First-principles data

Compound; Symmetry; System; Theory; Remark; Result
fluorinated m-ZrO2(-111), F areal density 18.0 × 10¹⁴ cm⁻²; -; ligand transfer F* + Ga(CH3)3 → CH3* + GaF(CH3)2, which hands CH3 to a top Zr atom (originally bonded to 5 F and 3 O), A = 1.33 nm² per surface cell; RPBE//r2SCAN+rVV10; "not checked against measurements; the starting site has a lower form; the surface is metastable, as it has a lower form"; "energy of the deepest well located, relative to the separated reactants 0.46 eV; E(separated products) − E(most strongly bound state found) 0.61 eV"
IrCp(CO)2 adsorbed on Ir(100); -; -; optB88-vdW//rev-vdW-DF2; "the same calculation in rev-vdW-DF2 missed its lab check; an adsorbate's ring lies on the surface, and has nearly left its metal"; "binding energy to the surface (negative if bound) -4.53 eV; formation energy referenced to solid Ir and gas-phase CH4, H2O and H2 5.60 eV"
a-In-Ga-O (cation ratio In:Ga = 2:1); -; nearest metal to an H on metal at an O vacancy holding two H (charge 0); LAK ΔSCF on r2SCAN geometries; "not checked against measurements; a learned potential made the glass; some sites aren't minima in HSE06; some sites include a lasting rearrangement of the glass"; "Ga 2p binding energy minus its mean value in the defect-free film (averaged over 9 Ga sites) -0.08 eV; lowest Ga 2p chemical shift from the mean gallium binding energy in the defect-free film (9 sites where the atom is gallium) -0.40 eV; maximum ΔEB(Ga 2p) over 9 Ga-occupied sites, referenced to the mean for Ga in the defect-free film 0.37 eV; Ga 2p ΔBE spread (1σ over the 9 selected sites that are Ga) 0.25 eV; Ga 2p core-level binding energy shift relative to the Ga average in the defect-free film, averaged over the 5 sites bonded to 3 O and 1 H -0.02 eV; Ga 2p core-level binding energy shift relative to the Ga average in the defect-free film, averaged over the 4 sites bonded to 4 O and 1 H -0.15 eV"
clean Ta(110); -; "surface Ta atom (bonded to 10 Ta, and to O and 2 C of the adsorbate; 0.1 Å above the adsorbate-free surface's top heavy atom) beside intact adsorbed acetylacetone (enol), surface coverage 0.81 nm⁻²"; PBEsol ΔSCF on r2SCAN+rVV10 geometries; its lab check passed, but had no case like this; "binding energy of the Ta 4f7/2 photoemission line (zero at the Fermi level, calibrated using one measured line) 22.30 eV; Ta 4f7/2 relative binding energy (substrate line set to zero) 0.73 eV"
elementary step CH3CH(CH3)OH(ad) → CH3C(CH3)OH(ad) + H(ad) on acac-modified Ru(0001) (ligand density 2.5 nm⁻²); -; 1.59 nm² cell, acac: acetylacetonate; harmonic transition-state theory on RPBE//rev-vdW-DF2; "the barrier may be too high, as the path starts above the reactants' lowest state; may be too fast, as any rise to the separated fragments isn't counted; the reactant is unbound in this method, so this means little"; "base-10 logarithm of the forward reaction rate constant in s⁻¹ at 200 °C 1.6; base-10 logarithm of the forward reaction rate constant in s⁻¹ at 300 °C 3.6; base-10 logarithm of the forward reaction rate constant in s⁻¹ at 400 °C 5.0"
a-In-Zn-O (cation ratio In:Zn = 1:1); -; "O atom (bonded to 1 In and 3 Zn; 2.91 Å from the defect) at interstitial H (charge -1; as H on metal; nearest metals Zn at 1.6 Å, Zn at 1.6 Å, In at 2.9 Å, In at 2.9 Å and In at 3.2 Å)"; HSE06 on r2SCAN geometries; "such values missed their lab check; a learned potential made the glass; usually not the lowest form at this charge; includes a lasting rearrangement of the glass"; ¹⁷O quadrupole coupling constant (C_Q) -2.35 MHz
H2 adsorbed on Si-terminated Mo3Si(110) precovered with 17.7 H per nm²; -; 1.35 nm² cell; optB88-vdW//rev-vdW-DF2; "the same calculation in rev-vdW-DF2 missed its lab check on clean surfaces; an adsorbed state may be short-lived; the search may have missed a lower arrangement of the layer"; "binding energy to the surface (negative if bound) -0.10 eV; ΔE_ads relative to the clean surface (positive = weaker adsorption) 0.22 eV"
Cu; Fm-3m, cubic; ordered As-for-Cu substitution (1 per 16 Cu sites), Cu15As, no net charge, symmetry Im-3m, stretched along [110], other stresses zero; r²SCAN; -; "ε_trans (⊥ load, ⊥ [001]) at ε_axial = +1% 0.1 %; ε_trans (⊥ load, ⊥ [001]) at ε_axial = +2.5% 0.4 %; ε_trans (⊥ load, ⊥ [001]) at ε_axial = +5% 0.8 %; ε_trans (⊥ load, ⊥ [001]) at ε_axial = +6.2% 1.1 %; ε_trans (⊥ load, ⊥ [001]) at ε_axial = +7.5% 1.5 %; ε_trans (⊥ load, ⊥ [001]) at ε_axial = +8.8% 1.8 %"
Rh; Fm-3m, cubic; decohesion at a (111) layer of platinum atoms substituting for rhodium, Pt coverage 4.0 atoms nm⁻² or 1 per 4 primitive 1×1 cells of the plane, no net cell charge, cut through a 2.19 Å interlayer gap, Pt embedded in the bulk before separation; r²SCAN; "r2SCAN probably overstates the clean faces' magnetism; estimated from the stress that remains"; sheet-normal dilatation 0.03 Å
MgZnO2 (Pmc21) with Sb on 6.25% of the Mg sites (1.3×10²¹ cm⁻³); -; ordered alloy, periodic array of neutral dopants, at the undoped r2SCAN lattice, site symmetry m, no spin-orbit coupling; LAK on r2SCAN geometries; "not checked against measurements; another form is close in energy, and other methods may prefer it"; "computed lowest in-gap impurity band centre, E − E_VBM 0.09 eV; computed lowest in-gap impurity band, lower edge relative to the valence band maximum 0.04 eV; computed E_top − E_VBM of the lowest in-gap impurity band 0.13 eV; filling of the first impurity band in the gap 100 %; Sb character of the lowest in-gap impurity band 0.0 %; projection onto Sb's neighbours of the lowest-lying in-gap impurity band 19 %"
acidic Zn–S hydrolysis (cluster: Zn(OH)(H2O)2-SH, model for: ZnS, etchant: aq. H3O⁺); -; hydrolytic pathway, 1 M etchant, 3 added explicit waters; LC-ωPBE-D3(BJ)/SMD//B3LYP-D4; "this method missed its lab check; the change with temperature is unreliable; the metal has fewer neighbors than in many solids, so may react far more easily than its film; the metal may hold too few waters; ωB97M-V's barriers on metals are below measured ones"; "log10 of the pseudo-first-order Eyring rate constant per bond in s⁻¹ at 80 °C and 1 mol/L etchant 3.2; log10 of the pseudo-first-order Eyring rate constant per bond in s⁻¹ at 160 °C and 1 mol/L etchant 5.1"
splitting of the silicon model compound Si(OH)3-Si(SiH3)3 at the Si-Si bond by the OH⁻ anion in water; -; 3 added explicit waters, c(etchant) = 1 mol/L, along the associative path; ωB97M-V/C-PCM//B3LYP-D4; "this method missed its lab check; the change with temperature is unreliable"; log10 of the pseudo-first-order Eyring rate constant per bond in s⁻¹ at 80 °C and 1 mol/L etchant 5.4